Calculated properties

Cu₂AuO₄ (C2/m) by r²SCAN (remark: the magnetic order is undecided) => net magnetic moment 0.00 μB/atom
Ti₇O₁₃ (C2/m) by r²SCAN => net magnetic moment 0.00 μB/atom
Ag2BeSnSe4 (I-4) by r2SCAN+rVV10 => net magnetic moment 0.00 μB/atom
Ca3GeSi2O9 (P-1) by r²SCAN => net magnetic moment 0.00 μB/atom